{"compound": "Cu3Sn", "space_group": "No. 194", "method": "r2SCAN", "density of states N(E) averaged over approximately EF ± 0.4 eV [states/eV per atom]": 0.253}
{"compound": "NbMoS4", "space_group": "No. 187", "system": "neutral Nb_{Mo} center, 24 atoms/cell", "method": "PBE", "remark": "doubtful", "density of states N(E) averaged over approximately EF ± 0.4 eV [states/eV per atom]": 0.486}
{"compound": "Ba2RuNbO6", "space_group": "No. 123", "method": "PBEsol", "density of states N(E) averaged over approximately EF ± 0.4 eV [states/eV per atom]": 0.329, "spin polarization around the Fermi energy [%]": -16.41, "maximum site-projected spin moment [μ_B]": 0.762}
{"compound": "HfZrN", "space_group": "Pmn21", "system": "C substituting for N, 25% C", "method": "PBEsol", "density of states N(E) averaged over approximately EF ± 0.4 eV [states/eV per atom]": 0.497}
{"compound": "Nb2WVO8", "space_group": "P2/m", "method": "PBE", "remark": "doubtful: the cell's symmetry or starting geometry may have kept it from a lower structure", "density of states N(E) averaged over approximately EF ± 0.4 eV [states/eV per atom]": 0.469, "spin polarization around the Fermi energy [%]": 28.43, "maximum site-projected spin moment [μ_B]": 1.355}
{"compound": "face-centered cubic Cu", "method": "PBE+U", "density of states N(E) averaged over approximately EF ± 0.4 eV [states/eV per atom]": 0.200}
{"compound": "Rh3IrO8", "space_group": "No. 12", "system": "Al_{Rh} center (site 1 of 2), site fraction 1/6", "method": "RPBE", "density of states N(E) averaged over approximately EF ± 0.4 eV [states/eV per atom]": 0.517}
{"compound": "FeCoB2", "space_group": "Pmn21", "method": "PBEsol", "density of states N(E) averaged over approximately EF ± 0.4 eV [states/eV per atom]": 0.671, "spin polarization around the Fermi energy [%]": -52.64, "maximum site-projected spin moment [μ_B]": 1.116}
{"compound": "Hf3ZrC2N2", "space_group": "No. 139", "system": "neutral v_{Hf} center (next to 2 C and 4 N), 32 atoms/cell", "method": "r2SCAN", "density of states N(E) averaged over approximately EF ± 0.4 eV [states/eV per atom]": 0.168}
{"compound": "TaTiSe4", "space_group": "No. 187", "system": "neutral Ti_{Ta} center, 24 atoms/cell", "method": "PBE+D3(BJ)", "density of states N(E) averaged over approximately EF ± 0.4 eV [states/eV per atom]": 0.569}
{"compound": "Pd2PtNi5", "space_group": "No. 123", "system": "Fe_{Pd} center, doped with 25% iron", "method": "r2SCAN", "density of states N(E) averaged over approximately EF ± 0.4 eV [states/eV per atom]": 1.010, "spin polarization around the Fermi energy [%]": -69.24, "net magnetic moment of the simulation cell (spin only) [μ_B]": 12.65, "maximum site-projected spin moment [μ_B]": 3.215}
{"compound": "RuCu2Al3", "space_group": "Pmma", "system": "Fe substituting for Al (next to 6 Al, 4 Cu and 4 Ru), 1 in 12", "method": "r2SCAN", "density of states N(E) averaged over approximately EF ± 0.4 eV [states/eV per atom]": 0.291, "spin polarization around the Fermi energy [%]": 1.69, "net magnetic moment of the simulation cell (spin only) [μ_B]": 3.536, "maximum site-projected spin moment [μ_B]": 3.055}
{"compound": "Ti2Ta2NbVC6", "space_group": "No. 38", "method": "r2SCAN", "density of states N(E) averaged over approximately EF ± 0.4 eV [states/eV per atom]": 0.376, "energy of mixing ΔE_mix (reference states: TiTaNbC3 and TiTaVC3, both in space group I4mm) [meV atom⁻¹]": 6.035}
{"compound": "Ti4VCN4", "space_group": "No. 160", "system": "O_{N} center (site 3 of 4), doped with 25% oxygen", "method": "PBE", "density of states N(E) averaged over approximately EF ± 0.4 eV [states/eV per atom]": 0.513, "spin polarization around the Fermi energy [%]": 18.82, "net magnetic moment of the simulation cell (spin only) [μ_B]": 1.458}
{"compound": "Co2IrAl3", "space_group": "No. 164", "method": "PBE", "remark": "doubtful", "density of states N(E) averaged over approximately EF ± 0.4 eV [states/eV per atom]": 0.394}
{"compound": "VSiGe", "space_group": "F222", "method": "PBEsol", "density of states N(E) averaged over approximately EF ± 0.4 eV [states/eV per atom]": 0.548}
{"compound": "GeSi4C", "space_group": "No. 156", "system": "neutral Si_{Ge} center, 24 atoms/cell", "method": "PBEsol", "density of states N(E) averaged over approximately EF ± 0.4 eV [states/eV per atom]": 0.143}
{"compound": "TaWN2", "space_group": "No. 25", "system": "neutral Ta_{W} center, 32 atoms/cell", "method": "PBEsol", "density of states N(E) averaged over approximately EF ± 0.4 eV [states/eV per atom]": 0.358}
{"compound": "Ta5As4", "space_group": "I4/m", "method": "PBEsol", "density of states N(E) averaged over approximately EF ± 0.4 eV [states/eV per atom]": 0.354}
{"compound": "TiMo", "space_group": "Pm-3m", "system": "Mn substituting for Mo, 1 in 16", "method": "PBEsol", "density of states N(E) averaged over approximately EF ± 0.4 eV [states/eV per atom]": 1.422, "spin polarization around the Fermi energy [%]": -2.76, "net magnetic moment of the simulation cell (spin only) [μ_B]": 1.056, "maximum site-projected spin moment [μ_B]": 1.063}
{"compound": "C15 NbCr2", "space_group": "No. 227", "system": "W_{Cr} center, site fraction 1/16", "method": "PBEsol", "remark": "doubtful", "density of states N(E) averaged over approximately EF ± 0.4 eV [states/eV per atom]": 1.014}
{"compound": "PdPb2", "space_group": "No. 140", "system": "Ga_{Pb} center, site fraction 1/16", "method": "r2SCAN", "density of states N(E) averaged over approximately EF ± 0.4 eV [states/eV per atom]": 0.457}
{"compound": "Zr2CS MAX phase", "space_group": "No. 194", "method": "LDA", "density of states N(E) averaged over approximately EF ± 0.4 eV [states/eV per atom]": 0.238}
{"compound": "hcp Zn", "space_group": "No. 194", "method": "PBE", "density of states N(E) averaged over approximately EF ± 0.4 eV [states/eV per atom]": 0.242}
{"compound": "TaNbVN3", "space_group": "Amm2", "system": "C substituting for N (next to 2 Ta and 4 V), 16.7% C", "method": "BLYP", "remark": "doubtful", "density of states N(E) averaged over approximately EF ± 0.4 eV [states/eV per atom]": 0.333}
{"compound": "Li2F", "space_group": "P-3m1", "system": "B substituting for F, 1 in 9", "method": "PBEsol", "density of states N(E) averaged over approximately EF ± 0.4 eV [states/eV per atom]": 0.157}
{"compound": "alpha-CaGe2", "system": "Zn_{Ge} center (site 2 of 2), site fraction 1/16", "method": "PBEsol", "density of states N(E) averaged over approximately EF ± 0.4 eV [states/eV per atom]": 0.137}
{"compound": "La2Ir2I", "space_group": "P63/mmc", "method": "PBE", "density of states N(E) averaged over approximately EF ± 0.4 eV [states/eV per atom]": 0.628}
{"compound": "Fe2PdNi", "space_group": "No. 123", "system": "Co_{Ni} center, doped with 12.5% cobalt", "method": "WC", "density of states N(E) averaged over approximately EF ± 0.4 eV [states/eV per atom]": 0.807, "spin polarization around the Fermi energy [%]": -37.88, "net magnetic moment of the simulation cell (spin only) [μ_B]": 52.07, "maximum site-projected spin moment [μ_B]": 2.762}
{"compound": "W3Mo2C2P3", "space_group": "No. 156", "method": "r2SCAN", "density of states N(E) averaged over approximately EF ± 0.4 eV [states/eV per atom]": 0.360}
{"compound": "HfZr2TiSi4", "space_group": "Pm", "system": "Nb substituting for Ti, 1 in 4", "method": "PBEsol", "density of states N(E) averaged over approximately EF ± 0.4 eV [states/eV per atom]": 0.333}
{"compound": "W2Pt4NiSi5", "space_group": "No. 6", "method": "LDA", "density of states N(E) averaged over approximately EF ± 0.4 eV [states/eV per atom]": 0.443}